First-principles data

[r²SCAN ΔSCF on r²SCAN+rVV10 geometries] trimethylsilylated α-cristobalite SiO₂(101) (2.4 OSiMe3/nm², 2.4 OH/nm²), O atom (in a molecule with no bond to the surface; bonded to H and C; donating an H bond to O) of intact adsorbed 2,2,6,6-tetramethyl-3,5-heptanedione (enol), coverage 0.61 per nm² (remark: its lab check passed, but had no case like this; one of several forms of this termination): BE(O 1s) relative to E_vac of the surface prior to adsorption (single-line experimental calibration) = 538.30 eV, O 1s BE shift from the substrate signal = 1.04 eV, initial-state term of ΔE_B(O 1s) relative to the substrate line = 1.30 eV, final-state (screening) contribution to the O 1s binding energy shift from the substrate line = -0.26 eV